formula	case	theory	remark	result
GeO2 in the amorphous state	one He atom, deepest energy well in a single cell, centered 3.09 Å from the closest atom of the undisturbed matrix, with a closest contact of 3.08 Å between He and O	r2SCAN+rVV10	not checked against measurements; a learned potential made the glass	E(host + dissolved gas) − E(host) − E(free gas) -0.04 eV; ZPE correction to the solution energy 0.01 eV
V_In with 3 added H near the a-HfO2/a-In2O3 interface	3.0 angstroms inside the In2O3 (amorphous) from interface 1	DFT-r2SCAN	one site in one model; shallow levels aren't counted; includes a wider rearrangement of the stack	q(E_F = E_VBM), a-In2O3 6 e; stable charge state at the CBM of amorphous In2O3 0.00 e
bare WC(0001), ending in W	ordered monolayer of the carboxylic acid C19H38O2 (R-COOH → RCOO* + ½ H2, R = octadecyl), grafting density 5.47 molecules/nm², 2 per simulation cell	r2SCAN+rVV10 on rev-vdW-DF2 geometries	not checked against measurements	φ (uncoated substrate) 5.15 eV
alpha-PdCl2(110)	reaction Pd* + DME(g) → Pd(DME)* (DME = 1,2-dimethoxyethane) at a top Pd atom (originally bonded to 4 Cl), cell area 1.55 nm²	r2SCAN+rVV10	not checked against measurements; a state may be metastable	reaction energy of the ligand uptake step 0.07 eV